Hf3Ta2NbN6 (P3m1) by MVS → density of states within about 0.4 eV of the Fermi level 0.272 states/eV per atom
CdSn2Te3 (I4/mmm) by BEEF-vdW → density of states within about 0.4 eV of the Fermi level 0.221 states/eV per atom
PrNiZn (P-62m) by PBEsol → density of states within about 0.4 eV of the Fermi level 2.568 states/eV per atom, spin polarisation near the Fermi level 70.17 %, largest spin moment on one atom 1.901 μB
Ti6SnPb (F4132) by r²SCAN → density of states within about 0.4 eV of the Fermi level 1.313 states/eV per atom